Zr₄AsP₃Te₂Se₂ (space group #1)
functional: hybrid DFT (HSE06)
mixing enthalpy with respect to Imm2 Zr₂As₂TeSe and Imm2 Zr₂P₂TeSe: 2.445 meV/atom